Computed values

[r²SCAN] Mg3Sb2 in P2/m: density ρ = 3.80 g/cm³, cohesive energy = 2.54 eV atom⁻¹; vs experiment: Mg3Sb2 (hexagonal, P-3m1): density 3.99 g/cm³ (298 K)
[r2SCAN+U] rhombohedral W3TeO12 in R-3: density ρ = 7.20 g/cm³, energy above the convex hull of competing phases = 23 meV atom⁻¹
[r2SCAN+rVV10] trigonal MoSiP2S in P3m1: density ρ = 3.95 g/cm³, energy above the convex hull of competing phases = 70 meV atom⁻¹, cohesive energy = 4.71 eV atom⁻¹
[r²SCAN] tetragonal Os4HfMgSc4 in P4/m: density ρ = 10.87 g/cm³, energy above the convex hull of competing phases = 47 meV atom⁻¹, cohesive energy = 6.08 eV atom⁻¹, electronic DOS g(E_F) = 0.46 per eV per atom
[r²SCAN] tetragonal ordered LuI0.5Br2.5 in P4_322: density ρ = 3.77 g/cm³, energy above the convex hull of competing phases = 22 meV atom⁻¹, cohesive energy = 4.05 eV atom⁻¹
[r2SCAN+rVV10] Cu2Te in Fm-3m: density ρ = 7.51 g/cm³, cohesive energy = 3.48 eV atom⁻¹; vs experiment: Cu2Te (phase not stated): density 7.27 g/cm³, cohesive energy 3.18 eV per atom (heats of formation)
[r2SCAN+rVV10] cubic Nb3As in Pm-3n: density ρ = 8.79 g/cm³, cohesive energy = 6.27 eV atom⁻¹, electronic DOS g(E_F) = 0.353 per eV per atom
[HSE] rhombohedral InNi2O4 in R-3m: density ρ = 6.42 g/cm³, energy above the convex hull of competing phases = 114 meV atom⁻¹
[r2SCAN+rVV10] tetragonal Ti2N2BrF in P4/nmm: density ρ = 3.83 g/cm³, cohesive energy = 5.69 eV atom⁻¹
[r²SCAN] calcite LuBO3: density ρ = 6.89 g/cm³, energy above the convex hull of competing phases = 13 meV atom⁻¹, cohesive energy = 7.13 eV atom⁻¹; vs experiment: LuBO3 (phase not stated): density 6.9 g/cm³
[r²SCAN] hexagonal Ta2Hf2C2AsP in P6_3mc: density ρ = 12.14 g/cm³, energy above the convex hull of competing phases = 25 meV atom⁻¹, cohesive energy = 7.26 eV atom⁻¹, electronic DOS g(E_F) = 0.159 per eV per atom
[r²SCAN] monoclinic B6C in C2/m: density ρ = 2.36 g/cm³, energy above the convex hull of competing phases = 52 meV atom⁻¹, cohesive energy = 6.44 eV atom⁻¹, electronic DOS g(E_F) = 0.05 per eV per atom